Simulation summary

Crystal & Symmetry & System & Theory & Remark & Result \\
\hline
Ti$_3$CrPd$_{12}$ & P4/mmm & - & r²SCAN & - & nearest neighbours (Ti–Pd) 2.68 Å; nearest neighbours (Pd–Pd) 2.74 Å; nearest neighbours (Cr–Pd) 2.75 Å \\
Ac$_2$CuSnO$_6$ & C2/m & - & r²SCAN & - & nearest neighbours (Cu–O) 1.99 Å; nearest neighbours (Sn–O) 2.03 Å; nearest neighbours (Ac–O) 2.47 Å \\
AgGe2AsS6 & C2/c & - & r²SCAN & - & calculated band gap 1.30 eV \\
TiPd$_6$Te & P4/mmm & - & r²SCAN & - & electrons per atom (filled shells, Ti 3d) 2.6; band centre from the Fermi level (filled shells, Ti 3d) -2.66 eV; electrons per atom (filled shells, Pd 4d) 9.3; band centre from the Fermi level (filled shells, Pd 4d) -2.96 eV; electrons per atom (filled shells, Te 5s) 1.8; band centre from the Fermi level (filled shells, Te 5s) -12.30 eV \\
Sc2RuAg3 & P4/mmm & - & r²SCAN & - & electrons per atom (filled shells, Sc 3d) 1.8; band centre from the Fermi level (filled shells, Sc 3d) -2.07 eV; electrons per atom (filled shells, Ru 4d) 7.5; band centre from the Fermi level (filled shells, Ru 4d) -2.20 eV; electrons per atom (filled shells, Ag 4d) 9.8; band centre from the Fermi level (filled shells, Ag 4d) -5.04 eV \\
CsRbAu$_2$O$_2$ & Amm2 & - & r²SCAN+rVV10 & - & hole mass (along a) 0.19 m_e; hole mass (along c) 12 m_e; hole mass (along b) 19 m_e \\
WCrRh$_6$ & P$\bar{6}$m2 & - & r²SCAN & - & energy of formation -0.21 eV per atom \\
C14H16MnN2O6 & P21/c & - & r²SCAN+rVV10 & - & energy of formation -0.45 eV per atom \\
C$_{12}$H$_9$BrO & Cc & - & r²SCAN+rVV10 & - & energy above hull 220 meV/atom; cohesive energy 5.17 eV/atom; density 1.70 g/cm³ \\
LaGaSe2 & Pmc21 & - & r²SCAN+rVV10 & - & shear modulus 39.6 GPa; Young's modulus 98.9 GPa; Poisson ratio 0.25; density 6.17 g/cm³; hydrostatic bulk modulus 64.5 GPa; universal anisotropy index 0.33 \\
Ta$_3$Nb$_4$W$_2$ & C2/m & - & r²SCAN & - & bulk modulus 209 GPa \\
BSeF & P3m1 & - & r²SCAN+rVV10 & - & volume 15.8 Å³ per atom \\
CsS$_2$O$_4$ & P2$_1$/c & - & r²SCAN & - & bulk over shear modulus 2.06; longitudinal sound speed 2.70 km/s; transverse sound speed 1.47 km/s; mean sound speed 1.64 km/s; Debye temperature 178 K; minimum lattice thermal conductivity 0.42 W/(m K) \\
La$_3$HfAs$_4$ & Cmmm & - & r²SCAN+rVV10 & metallic, and in good metals electrons carry most of the heat & bulk over shear modulus 1.64; longitudinal sound speed 4.67 km/s; transverse sound speed 2.71 km/s; mean sound speed 3.00 km/s; Debye temperature 300 K; minimum lattice thermal conductivity 0.63 W/(m K) \\
TeSO4 & Cc & - & r²SCAN & - & elastic constant (C11) 63.9 GPa; elastic constant (C12) 6.4 GPa; elastic constant (C13) 20.8 GPa; elastic constant (C22) 73.4 GPa; elastic constant (C23) -0.6 GPa; elastic constant (C33) 42.2 GPa \\
TaRu$_6$Ga$_5$ & Cmmm & recoil-free γ-ray resonance absorption by ruthenium-99 & r²SCAN & - & mean isomer shift against Ru metal -0.51 mm/s \\